{"compound": "monoclinic Cs2Ga2As2O", "space_group": "C2/m", "method": "r2SCAN+rVV10", "avg. on-site spring constant k of Cs [N/m]": 39, "avg. on-site spring constant k of Ga [N/m]": 169, "avg. on-site spring constant k of As [N/m]": 122, "avg. on-site spring constant k of O [N/m]": 147}
{"compound": "monoclinic ordered Hf0.5Zr0.5O2", "space_group": "P2_1/c", "method": "DFT (r2SCAN)", "avg. on-site spring constant k of Hf [N/m]": 340, "avg. on-site spring constant k of Zr [N/m]": 323, "avg. on-site spring constant k of O [N/m]": 204}
{"compound": "tetragonal La2Bi", "space_group": "I4/mmm", "method": "r2SCAN+rVV10", "avg. on-site spring constant k of La [N/m]": 63, "avg. on-site spring constant k of Bi [N/m]": 82}
{"compound": "orthorhombic iron uranate", "space_group": "Pca2_1", "method": "r2SCAN+U", "avg. on-site spring constant k of Fe [N/m]": 150, "avg. on-site spring constant k of U [N/m]": 561, "avg. on-site spring constant k of O [N/m]": 153}
{"compound": "rhombohedral MgTe6O13", "space_group": "R-3", "method": "DFT (r2SCAN)", "avg. on-site spring constant k of Mg [N/m]": 126, "avg. on-site spring constant k of Te [N/m]": 399, "avg. on-site spring constant k of O [N/m]": 198}
{"compound": "monoclinic La2B8O15", "space_group": "P2/c", "method": "DFT (r2SCAN)", "avg. on-site spring constant k of La [N/m]": 181, "avg. on-site spring constant k of B [N/m]": 505, "avg. on-site spring constant k of O [N/m]": 402}
{"compound": "triclinic magnesium metatitanate", "space_group": "P-1", "method": "DFT (r2SCAN)", "avg. on-site spring constant k of Mg [N/m]": 185, "avg. on-site spring constant k of Ti [N/m]": 510, "avg. on-site spring constant k of O [N/m]": 237}
{"compound": "orthorhombic CrThS3", "space_group": "Pnma", "method": "DFT (r2SCAN)", "avg. on-site spring constant k of Cr [N/m]": 122, "avg. on-site spring constant k of Th [N/m]": 145, "avg. on-site spring constant k of S [N/m]": 117}
{"compound": "trigonal magnesium carbonate", "space_group": "P321", "method": "DFT (r2SCAN)", "avg. on-site spring constant k of Mg [N/m]": 146, "avg. on-site spring constant k of C [N/m]": 937, "avg. on-site spring constant k of O [N/m]": 420}
{"compound": "orthorhombic Ba(SCN)Cl·H2O", "space_group": "Pnma", "method": "r2SCAN+rVV10", "avg. on-site spring constant k of Ba [N/m]": 83, "avg. on-site spring constant k of C [N/m]": 761, "avg. on-site spring constant k of O [N/m]": 564, "avg. on-site spring constant k of N [N/m]": 591, "avg. on-site spring constant k of H [N/m]": 275, "avg. on-site spring constant k of S [N/m]": 220}
{"compound": "rhombohedral ordered Mg0.5Hg0.5Te", "space_group": "R3m", "method": "r2SCAN+rVV10", "avg. on-site spring constant k of Mg [N/m]": 79, "avg. on-site spring constant k of Hg [N/m]": 63, "avg. on-site spring constant k of Te [N/m]": 98}
{"compound": "Ag2MnSb2S6", "space_group": "C2/m", "method": "DFT (r2SCAN)", "avg. on-site spring constant k of Ag [N/m]": 42, "avg. on-site spring constant k of Mn [N/m]": 68, "avg. on-site spring constant k of Sb [N/m]": 121, "avg. on-site spring constant k of S [N/m]": 74}
{"compound": "Ba6IrP2Br3", "space_group": "C2/m", "method": "r2SCAN+rVV10", "avg. on-site spring constant k of Ba [N/m]": 64, "avg. on-site spring constant k of Ir [N/m]": 44, "avg. on-site spring constant k of P [N/m]": 77, "avg. on-site spring constant k of Br [N/m]": 30}
{"compound": "fergusonite lutetium niobate", "space_group": "C2/c", "method": "DFT (r2SCAN)", "avg. on-site spring constant k of Lu [N/m]": 211, "avg. on-site spring constant k of Nb [N/m]": 596, "avg. on-site spring constant k of O [N/m]": 227}
{"compound": "Zn2TeSe", "space_group": "P-4m2", "method": "r2SCAN+rVV10", "avg. on-site spring constant k of Zn [N/m]": 94, "avg. on-site spring constant k of Te [N/m]": 140, "avg. on-site spring constant k of Se [N/m]": 127}
{"compound": "orthorhombic chromium monoboride", "method": "DFT (r2SCAN)", "avg. on-site spring constant k of Cr [N/m]": 286, "avg. on-site spring constant k of B [N/m]": 268}